* an isolated pair of neutral Sc and In atoms, lowest electronic state found, positive if the In end is positive: scalar-relativistic r²SCAN permanent dipole moment (PDM) at R = 1.3 Å -1.82 D, permanent dipole moment (PDM) at R = 1.4 Å -2.06 D, permanent dipole moment (PDM) at R = 1.5 Å -2.10 D, permanent dipole moment (PDM) at R = 1.6 Å -3.52 D, permanent dipole moment (PDM) at R = 1.8 Å -2.26 D, permanent dipole moment (PDM) at R = 2 Å -2.10 D